Computed values

Calculations on the (110) facet of SrPSe3 (space group P21/c, #14) (9.2 Å film) with vdW-DF3-opt1 (remark: doubtful: it includes the strain energy of another functional's geometry) yield a surface energy per unit area of 0.62 J/m².

With r²SCAN, we obtain for the (110) facet of B2 RuTi (6.5 Å film) a surface energy per unit area of 2.82 J/m².

Calculations on the (10-11) facet of Pd2PtTe6 (space group R-3, #148) (11.3 Å film) with HISS (remark: doubtful: it includes the strain energy of another functional's geometry) yield a surface energy per unit area of 0.56 J/m².

Calculations on the (001) facet of AlMo5Nb6 (space group Immm, #71) (20.3 Å film) with r²SCAN yield a surface energy per unit area of 2.82 J/m².

With r2SCAN+SOC, we obtain for the (101) facet of AlZr4As (space group P4/mcc, #124) (8.4 Å film) (remark: doubtful: it includes the strain energy of another functional's geometry) a surface energy per unit area of 1.83 J/m².

With SevenNet-0 (machine-learned potential), we obtain for the (110) facet of Pd3Ti5 (space group P4/mmm, #123) (8.2 Å film) a surface energy per unit area of 1.51 J/m².

Calculations on the (110) facet of Cu2Pt3Co (space group Pmm2, #25) (4.3 Å film) with EAM (force field) yield a surface energy per unit area of 2.17 J/m².

Calculations on the (110) facet of CuIrTi4 (space group P4/mmm, #123) (8.5 Å film) with r2SCAN+SOC yield a surface energy per unit area of 2.17 J/m².